Calculated properties

With HSE06, we obtain for H at an interstitial site in yttrium gallium garnet (Y3Ga5O12) a transition level above valence band (+1/-1) of 4.49 eV and a transition level below conduction band (+1/-1) of 0.86 eV.